{"compound": "AlMo31O48", "space_group": "R3", "method": "r2SCAN+U", "largest atom-resolved magnetic moment [Bohr magnetons]": 1.71, "magnetization [T]": 0.04}
{"compound": "Ca7Mn16BeAs16", "space_group": "Pm", "method": "r2SCAN meta-GGA", "largest atom-resolved magnetic moment [Bohr magnetons]": 4.07, "magnetization [T]": 0.00, "energy of the lowest non-ferromagnetic order relative to the ferromagnetic state [meV per magnetic atom]": -316}